When Hf$_{2}$IrB$_{2}$ (No. 127) is calculated with r²SCAN, the shear modulus is 176 GPa and the Young's modulus is 427 GPa.

We ran r²SCAN on CaGa$_{2}$ (No. 194) and found that its shear modulus is 48.2 GPa and its Young's modulus is 112 GPa.

We ran r²SCAN on TiVGeC (P63mc) and found that its shear modulus is 111 GPa and its Young's modulus is 276 GPa.

When WCrSi (No. 63) is calculated with r²SCAN, the shear modulus is 150 GPa and the Young's modulus is 376 GPa.

We ran r²SCAN on KLi$_{2}$GdAs$_{2}$ (No. 164) and found that its shear modulus is 28.9 GPa and its Young's modulus is 68 GPa.

When Ca$_{3}$Ge$_{4}$B$_{12}$ (No. 10) is calculated with GGA-PBE, the shear modulus is 55 GPa and the Young's modulus is 139 GPa.

When Cs$_{2}$GeS$_{3}$ (No. 12) is calculated with r2SCAN+rVV10, the shear modulus is 8 GPa and the Young's modulus is 20 GPa.

We ran r²SCAN on Ba$_{2}$Al$_{5}$Si$_{3}$ (No. 99) (non-spin-polarized) and found that its shear modulus is 28 GPa and its Young's modulus is 71 GPa.